ωB97M-V without VV10//ωB97X-D3(BJ) run on gaseous TiHCl, name: chlorohydridotitanium (remark: not checked against measurements) finished: rotationally averaged electronic polarisability in the static limit = 9.46 Å³
ωB97M-V without VV10//ωB97X-D3(BJ) run on gaseous GeH3Cl, name: chlorogermane (remark: not checked against measurements) finished: rotationally averaged electronic polarisability in the static limit = 6.94 Å³
ωB97M-V without VV10//ωB97X-D3(BJ) run on gaseous MoO(NMe2)2, name: bis(dimethylamido)oxomolybdenum (remark: not checked against measurements) finished: rotationally averaged electronic polarisability in the static limit = 18.5 Å³
ωB97M-V without VV10//ωB97X-D3(BJ) run on gaseous AlBrI, name: bromoiodoaluminium (remark: not checked against measurements) finished: rotationally averaged electronic polarisability in the static limit = 13.6 Å³
ωB97M-V without VV10//ωB97X-D3(BJ) run on gaseous SiCl2(NCMe), name: (acetonitrile)dichlorosilicon (remark: not checked against measurements) finished: rotationally averaged electronic polarisability in the static limit = 14.0 Å³
ωB97M-V without VV10//ωB97X-D3(BJ) run on gaseous SiHFI2, name: fluorodiiodosilane (remark: not checked against measurements) finished: rotationally averaged electronic polarisability in the static limit = 13.9 Å³
ωB97M-V without VV10//ωB97X-D3(BJ) run on gaseous GaMe2(iPr), name: isopropyldimethylgallium (remark: not checked against measurements) finished: rotationally averaged electronic polarisability in the static limit = 13.9 Å³
ωB97M-V without VV10//ωB97X-D3(BJ) run on gaseous InCl(NEt2), name: chloro(diethylamido)indium (remark: not checked against measurements) finished: rotationally averaged electronic polarisability in the static limit = 18.0 Å³
ωB97M-V without VV10//ωB97X-D3(BJ) run on gaseous ZrI, name: zirconium monoiodide (remark: not checked against measurements; a ground state's spin is unsure) finished: rotationally averaged electronic polarisability in the static limit = 20.6 Å³
ωB97M-V without VV10//ωB97X-D3(BJ) run on gaseous Rh(EtCp)(C2H4)2, name: (ethylcyclopentadienyl)bis(ethylene)rhodium (remark: not checked against measurements) finished: rotationally averaged electronic polarisability in the static limit = 23.7 Å³
ωB97M-V without VV10//ωB97X-D3(BJ) run on gaseous CrO2Br2, name: dibromodioxochromium (remark: not checked against measurements) finished: rotationally averaged electronic polarisability in the static limit = 12.6 Å³
ωB97M-V without VV10//ωB97X-D3(BJ) run on gaseous PbH, name: lead monohydride (remark: not checked against measurements) finished: rotationally averaged electronic polarisability in the static limit = 8.29 Å³